We ran r2SCAN on Pd2ZnIn in P4/mmm, tetragonal and found that its shortest Pd–Zn bond length is 2.65 Å and its shortest Pd–In bond length is 2.83 Å.
When NaLiGeF6 in P312, trigonal is calculated with r2SCAN, the shortest Ge–F bond length is 1.80 Å, the shortest Li–F bond length is 2.00 Å and the shortest Na–F bond length is 2.31 Å.
We ran r2SCAN on HfTi2AlN in Cmcm, orthorhombic and found that its shortest Ti–N bond length is 2.09 Å, its shortest Hf–N bond length is 2.23 Å and its shortest Ti–Al bond length is 2.78 Å.
When K3CeV2O8 in P-3m1, trigonal is calculated with r²SCAN+U, the shortest V–O bond length is 1.65 Å, the shortest Ce–O bond length is 2.36 Å and the shortest K–O bond length is 2.53 Å.
When LaCoPdSi2 in I-4m2, tetragonal is calculated with r2SCAN, the shortest Co–Si bond length is 2.42 Å, the shortest Pd–Si bond length is 2.42 Å and the shortest La–Si bond length is 3.22 Å.
We ran r2SCAN on CsRbCaH4 in I4mm and found that its shortest Ca–H bond length is 2.27 Å, its shortest Cs–H bond length is 3.03 Å and its shortest Rb–H bond length is 3.08 Å.
We ran r²SCAN+U on MnAl6Si4O19 in P2_1/m, monoclinic and found that its shortest Si–O bond length is 1.59 Å, its shortest Al–O bond length is 1.70 Å and its shortest Mn–O bond length is 1.79 Å.
When BaCu2CdF8 in I422, tetragonal is calculated with r2SCAN, the shortest Cu–F bond length is 1.89 Å, the shortest Cd–F bond length is 2.35 Å and the shortest Ba–F bond length is 2.63 Å.
We ran r2SCAN on La2Mg4PdAu in Amm2 and found that its shortest Mg–Pd bond length is 2.81 Å, its shortest Mg–Au bond length is 2.83 Å, its shortest La–Pd bond length is 2.94 Å and its shortest La–Au bond length is 3.04 Å.
When Ca3Pd2Pt7 in R-3m, rhombohedral is calculated with r2SCAN, the first-neighbor distance r(Pt–Pt) is 2.66 Å, the shortest Pd–Pt bond length is 2.70 Å, the shortest Ca–Pt bond length is 3.06 Å and the shortest Ca–Pd bond length is 3.10 Å.
When FeNi2Ir in P4/mmm, tetragonal is calculated with r2SCAN, the shortest Fe–Ir bond length is 2.55 Å and the first-neighbor distance r(Ni–Ni) is 2.55 Å.
We ran r²SCAN+rVV10 on Ba6AsP2 in C2/m, monoclinic and found that its shortest Ba–P bond length is 3.18 Å and its shortest Ba–As bond length is 3.23 Å.
When TlCu2SeS2 in Cc is calculated with r2SCAN, the shortest Cu–S bond length is 2.26 Å, the shortest Cu–Se bond length is 2.39 Å and the shortest Tl–S bond length is 2.58 Å.
We ran r2SCAN on AgIn5 in P4/mmm, tetragonal and found that its shortest Ag–In bond length is 3.01 Å and its first-neighbor distance r(In–In) is 3.28 Å.
When CsK(ClO4)2 in R-3m is calculated with r2SCAN, the shortest Cl–O bond length is 1.45 Å, the shortest K–O bond length is 2.76 Å and the shortest Cs–O bond length is 3.32 Å.
When BaLaZnRuO6 in I-4, tetragonal is calculated with r2SCAN, the shortest Ru–O bond length is 1.96 Å, the shortest Zn–O bond length is 2.08 Å, the shortest La–O bond length is 2.49 Å and the shortest Ba–O bond length is 2.71 Å.
When C14H16O2Pd in C222_1, orthorhombic is calculated with r²SCAN+rVV10, the shortest H–C bond length is 1.09 Å, the shortest C–O bond length is 1.25 Å and the shortest Pd–C bond length is 2.20 Å.
We ran r2SCAN on VWNi6 in Pmm2, orthorhombic and found that its first-neighbor distance r(Ni–Ni) is 2.44 Å, its shortest V–Ni bond length is 2.48 Å and its shortest W–Ni bond length is 2.48 Å.
When ordered YAu2In0.5Ga1.5 in P-4m2, tetragonal is calculated with r2SCAN, the shortest Au–Ga bond length is 2.45 Å, the shortest Au–In bond length is 2.71 Å and the shortest Y–Ga bond length is 3.25 Å.
We ran r²SCAN+rVV10 on Ba2ThUS6 in P2_1/c, monoclinic and found that its shortest U–S bond length is 2.69 Å, its shortest Th–S bond length is 2.75 Å and its shortest Ba–S bond length is 3.14 Å.
We ran r2SCAN on SrPdSn in C2/m, monoclinic and found that its shortest Pd–Sn bond length is 2.66 Å and its shortest Sr–Pd bond length is 2.96 Å.
When HfMn6Ga2Sn4 in P6/mmm, hexagonal is calculated with r2SCAN, the shortest Mn–Ga bond length is 2.57 Å, the shortest Mn–Sn bond length is 2.87 Å and the shortest Hf–Sn bond length is 2.92 Å.
We ran r²SCAN+rVV10 on C18H42N4O4 in P-1 and found that its shortest H–O bond length is 0.98 Å, its shortest H–N bond length is 1.01 Å, its shortest C–H bond length is 1.09 Å and its shortest C–O bond length is 1.27 Å.
We ran r²SCAN+rVV10 on Na2AuSb2 in C2/m, monoclinic and found that its shortest Au–Sb bond length is 2.71 Å and its shortest Na–Sb bond length is 3.20 Å.